Simulation summary

Calculations on the reaction Ru(dmbd)(CO)2* + H2 → Ru(dmbd)(CO)(H2)* + CO on a-HfO₂ (OH coverage 6.7 nm⁻²) after Ru(dmbd)(CO)₃(g) → Ru(dmbd)(CO)₂(ads) + CO(g) (1.19 nm² cell, gas at 10 Pa) with transition-state theory on r2SCAN+rVV10 (remark: not checked against measurements; one patch of a glass that a learned potential made; the ligand could probably leave far faster unaided; the precursor's own reaction is doubtful; with estimated vibrations) yield a log10 of the net turnover frequency in s⁻¹ at 150 °C, neglecting competing reactions of -17.2, a log10 of the net turnover frequency in s⁻¹ at 250 °C, neglecting competing reactions of -13.1, a log10 of the net turnover frequency in s⁻¹ at 350 °C, neglecting competing reactions of -10.3 and a log10 of the net turnover frequency in s⁻¹ at 450 °C, neglecting competing reactions of -8.2.

With transition-state theory on optB88-vdW//r2SCAN+rVV10, we obtain for the reaction [C4H12NSi]* + CoCp(CO)2 → [C4H12NSi]Co(C5H5)(CO)* + CO (CoCp(CO)2 = dicarbonyl(cyclopentadienyl)cobalt) at a full inhibitor layer of bis(dimethylamino)dimethylsilane (bound by SiMe2(NMe2)2 + H* → SiC4H12N* + C2H7N; 2.1 per nm²), less one molecule per cell, on a-SiO₂ (4.1 OH/nm²) (1.45 nm² cell, gas at 10 Pa) (remark: not checked against measurements; one patch of a glass that a learned potential made; the reference layer relaxed to a lower form; the slab has a lower form; with estimated vibrations) a log10 of the net turnover frequency in s⁻¹ at 150 °C, neglecting competing reactions of -13.5, a log10 of the net turnover frequency in s⁻¹ at 250 °C, neglecting competing reactions of -11.0 and a log10 of the net turnover frequency in s⁻¹ at 350 °C, neglecting competing reactions of -9.3.